Calculated properties

MgCdZnS3 (space group R3m) / r²SCAN / volume 23 A^3/atom
copper cadmium aluminum sulfide (CuCdAlS3) (space group Cm), +1% equibiaxial strain in (001) / r²SCAN / E(ε) − E(0) 1.241 meV per atom / avg. in-plane stress (+ = tension) 0.963 GPa
molybdenum boride (MoB3) (space group R-3m) / r²SCAN / C33 431.8 GPa / C44 254.4 GPa / Poisson's ratio (Hill) 0.173 / polycrystalline longitudinal sound velocity 10.07 km/s / transverse elastic wave velocity in the polycrystal 6.334 km/s / Debye temperature ΘD from the average sound velocity 991.9 K
cesium silver magnesium telluride (CsAgMgTe2) (space group I-4m2) / r²SCAN / lowest zone-center optical phonon frequency (negative if imaginary) 42.57 cm^-1 / mean high-frequency relative permittivity 5.383 / long-wavelength refractive index n∞ averaged over polarisation directions 2.320 / birefringence Δn (ne − no) -0.163